First-principles data

At the r²SCAN+rVV10 level, the reaction SiMe3(NEt2) → SiMe3* + NEt2* (SiMe3(NEt2) = (diethylamino)trimethylsilane) on bare TiN(100) slab (1.16 nm² cell) shows a transition-state Bader charge of the reacting Ti atom of 1.91 e and a transition-state Bader charge of the reacting Si atom of 2.90 e.
According to transition-state theory on optB88-vdW//r²SCAN+rVV10, the reaction Ru(tmm)(CO)3 → Ru(tmm)(CO)2* + CO (Ru(tmm)(CO)3 = tricarbonyl(trimethylenemethane)ruthenium) at a full inhibitor layer of acetic acid (bound by AcOH + OH* → C2H3O2* + H2O; 4.1 per nm²) on amorphous TiO2 surface bearing 4.1 OH groups per nm² (1.46 nm² cell, gas at 10 Pa) (remark: not checked against measurements; an unconfirmed saddle; one patch of a glass that a learned potential made; with estimated vibrations) has an Arrhenius activation energy of the reaction from the adsorbed state at 250 °C of 1.84 eV, a log10 of the first-order rate constant for reaction of the adsorbed species, in s⁻¹, at 250 °C of -5.0, a lg(k_rev/s⁻¹), T = 250 °C of 8.7 and a base-10 logarithm of the reactive sticking coefficient, 250 °C of -14.2.
According to LC-ωPBE-D3(BJ)/SMD//B3LYP-D4 with no outer waters, the ligand exchange reaction [In(H2O)6]³⁺ + H2PO2⁻ → [In(H2PO2)(H2O)5]²⁺ + H2O in water (ligand, in any protonation state: hypophosphite) (remark: the same calculation in ωB97M-V/SMD missed its lab check; the method's mean absolute error on like measurements is 8.8 log units) has a log K for binding at 25 °C of 11.6.
According to r2SCAN, H_i in amorphous InGaZnO4 with a low mass density of 5.53 g/cm³ (168-atom sample no. 6, Fermi level at the conduction band minimum, against ½H2) (remark: a learned potential made the glass; not checked against measurements) has a lowest defect formation energy over all sites, charge state +1 of -1.06 eV and a ΔEf(q = -1) at the lowest-energy site, with q = -1 limited to the hydride of 0.68 eV.
According to r2SCAN, an In atom (bonded to 5 O; 3.96 Å from the defect) at an O vacancy (charge +2; the missing O was bonded to 1 In and 3 Zn; nearest metals In at 2.3 Å, Zn at 2.4 Å, Zn at 2.5 Å, Zn at 2.7 Å and Zn at 3.3 Å) in a-InZnO (In:Zn = 1:2) (remark: not checked against measurements; a learned potential made the glass; without the cell's charged background, about 0.2 eV higher per unit of positive charge; with the core hole its sign may differ) has an initial-state In 1s core-level shift (CLS) from the mean In binding energy in the defect-free film of 0.45 eV and a defect-induced initial-state shift in the In 1s binding energy of the same atom of 0.06 eV.
According to LAK on r²SCAN geometries, an O atom (bonded to 1 In and 3 Zn at 1.97 to 2.17 Å) in a-InZnO (In:Zn = 1:5) (defect-free, quenched sample 2) (remark: such values missed their lab check; a learned potential made the glass; the sign means little, as η is near 1) has a nuclear quadrupole coupling constant C_Q of ¹⁷O of -3.58 MHz.
At the ωB97M-V/C-PCM//B3LYP-D4 level, the wet-etch step in which H3PO4 in water breaks the Si-Ge bond of the SiGe cluster model Si(GeH3)(OH)2-GeH3 (3 further explicit waters, etchant at 1 mol/L, associative path) (remark: this method missed its lab check; ωB97M-V's barriers for Ge and SiGe are far above those from measured etch rates) shows a largest free energy barrier at 25 °C measured from the reactants or any preceding minimum of 76.4 kJ mol⁻¹ and a log₁₀(k_TST/s⁻¹) per bond (25 °C, [etchant] = 1 M) of -0.6.
At the scalar-relativistic r²SCAN level, a single gas-phase pair of neutral P and I atoms (lowest electronic state found, positive if the I end is positive) shows a dipole moment at R = 0.6 Å of 0.26 D, a dipole moment at R = 0.7 Å of 0.88 D, a dipole moment at R = 0.8 Å of 2.15 D, a dipole moment at R = 0.9 Å of 2.48 D, a dipole moment at R = 1 Å of 2.22 D and a dipole moment at R = 1.1 Å of 1.82 D.
According to RPBE, S at the (10-12)[1-210] symmetric tilt grain boundary in hcp Ru (one solute atom per 0.69 nm²) (remark: only its sign in r2SCAN was checked against measurements) has a Rice-Wang change in work of separation per solute atom, solute left in its as-cleaved position (negative if embrittling) of -1.48 eV.
According to r²SCAN ΔSCF on r²SCAN+rVV10 geometries, an O atom (in CH3O3S; bonded to S) of reacted MeSO3H (split into CH3O3S (on Hf) and H (on O)) on hydroxylated monoclinic HfO2(-111), with 2.3 terminal OH and 2.3 bridging OH per nm² (coverage 0.76 per nm²) (remark: not checked against measurements; other products may be lower) has an O 1s core-electron binding energy (CEBE) shift referenced to O attached to S in an isolated CH3SO3H molecule of -1.57 eV, an initial-state part of the O 1s shift (relative to O bonded to S in gaseous MeSO3H) of -0.19 eV and a final-state (screening) part of the O 1s shift (relative to O bonded to S in gaseous MeSO3H) of -1.38 eV.
At the PBE0-D3(BJ)//ωB97X-D3(BJ) level, gaseous Hf(MeCp)Me(OMe) (name: methoxo(methyl)(methylcyclopentadienyl)hafnium) (remark: not checked against measurements) shows a first vertical ionization energy of 5.87 eV, an IP_ad of 5.70 eV and a vertical first electron affinity of 0.04 eV.
According to ωB97X-D3(BJ), gaseous SiH2Et⁺ (singlet, cation of: ethyldihydridosilicon) has a Hirshfeld charge q(Si) of 0.64 e, a Hirshfeld charge on each terminal H atom bonded to the central Si of 0.01 e and a Hirshfeld fragment charge of C2H5 of 0.35 e.
According to TASK on r²SCAN+rVV10 geometries, 2H-MoSe2 (P63/mmc) with Ta on 4.17% of the Mo sites (6.7×10²⁰ cm⁻³) (bulk layered crystal, periodic array of neutral dopants, at the undoped r2SCAN+rVV10 lattice, no spin-orbit coupling) (remark: not checked against measurements) has an energy of the conduction valley at 0.25 of the way from K to H relative to the band edge (undoped host) of 0.032 eV, a change on doping in the energy of the conduction valley at 0.25 of the way from K to H relative to the band edge of 0.018 eV, a depth of the valence valley at K below the valence band edge (undoped host) of 0.330 eV and a change on doping in the depth of the valence valley at K below the valence band edge of -0.077 eV.
According to DD-r²SCAN, a vacancy of O next to interstitial H in beta-Ga2O3 [C2/m] (on the O site with 3 Ga neighbours at a mean 1.91 Å, net spin 0 μB at charge +3 and 1 μB at charge +2, in a metastable form at charge +3) (remark: it has rearranged away from the named sites; one charge is never the lowest (negative U); the pair isn't bound at some charges; the host also self-traps holes; such values missed their lab check) has a vertical emission energy for radiative capture of a hole by the defect in charge state +2 of 1.02 eV.
According to TASK, near-interfacial V_O in an amorphous Al2O3/InGa3Zn2O8 bilayer, both layers amorphous (2.6 Å into the amorphous InGa3Zn2O8 from interface 1, at a site bonded to 1 Ga + 2 Zn) (remark: one site in one model; includes a wider rearrangement of the stack; not converged with the cell's size; a lower structure may be missing; the same calculation in HSE06 missed its lab check) has a defect effective U parameter centered on charge state +1 of -1.87 eV.
According to r²SCAN+rVV10, polar orthorhombic Hf0.5Zr0.5O2 (space group 29) with cation-site Sc at 6.25% and compensating O vacancies on 1.56% of the O sublattice ((111) film at +2% biaxial strain, one quasi-random Hf15Zr15Sc2O63 cell, uniform polarization reversal with the polar and spacer layers swapping roles) has an average anion displacement relative to the cations of 0.493 Å and an average dynamical charge per anion along the switching path of -1.95 e.